Simulation summary

Crystal	Symmetry	Case	Functional	Result
cubic BaSi2	-	In replacing Si (In_Si), site fraction 1/16	r2SCAN	unit-cell edge length a 6.796 Å; average of the 3 shortest interatomic distances from the doping site 2.652 Å; per-atom volume change ΔV/V_0 2.480 %
D022 TiAl3	I4/mmm	Sb substituting for Ti, 11.1% Sb	r2SCAN	unit-cell edge length a 3.880 Å; c-axis lattice parameter 8.508 Å; average of the 12 shortest interatomic distances from the doping site 2.938 Å; per-atom volume change ΔV/V_0 2.300 %